C$_{14}$H$_8$N$_2$Se$_3$ in #29, at 8 gigapascals
functional: HSE06+D3
largest N–ligand distance in the first coordination shell: 1.322 Å
volumetric change: -25.01 %

C10H6Cl2N2S2 in P-1, at 3 GPa
functional: r²SCAN+D3(BJ)
largest N–ligand distance in the first coordination shell: 1.372 Å
volumetric change: -13.39 %

BaSrNH in #8, +2% biaxial strain parallel to (010)
functional: r2SCAN
largest N–ligand distance in the first coordination shell: 2.833 Å
lattice strain perpendicular to the (010) planes: -0.931 %

C$_2$H$_7$N$_3$S$_2$ in #2, at 2 gigapascals
functional: r²SCAN+D3(BJ)
largest N–ligand distance in the first coordination shell: 1.443 Å
volumetric change: -7.226 %

C7H9NO2Se in P1, +1.2% uniaxial strain along [001]
functional: HSE06+D3
largest N–ligand distance in the first coordination shell: 1.026 Å
mean lateral strain ε$_{lat}$: -0.213 %

Th$_4$N$_2$Bi$_2$SO in #21, +0.5% biaxial strain parallel to (100)
functional: HSE06
largest N–ligand distance in the first coordination shell: 2.467 Å
lattice strain perpendicular to the (100) planes: -0.285 %

C4H8CuN2O4 in P21/c, at 2 GPa
functional: HSE06+D3
largest N–ligand distance in the first coordination shell: 1.020 Å
volumetric change: -6.986 %

ordered Ta$_{0.5}$Nb$_{0.5}$N in #44, +0.8% biaxial strain parallel to (001)
functional: r2SCAN
largest N–ligand distance in the first coordination shell: 2.246 Å
lattice strain perpendicular to the (001) planes: -0.438 %